Crystal; System; Functional; Remark; Segregation energy from the same defect in bulk Al3Sc (negative if bound) [eV]
diffusion of the Sc self-interstitial along the Σ5 (310)[001] symmetric tilt grain boundary in L12 Al3Sc; -; DFT (r2SCAN); "not checked against measurements; the defect's lowest form includes an antisite, and might come apart"; -3.22
diffusion of the Sc vacancy along the coincidence interface of Al3Sc(111) with Si-terminated 3C-SiC(111); matched at 4:13 surface cells, rotated by 13.9°, SiC strained by 4.1% and 4.1%; DFT (PBEsol); "the same calculation in r2SCAN missed its lab check; an idealized interface"; -0.41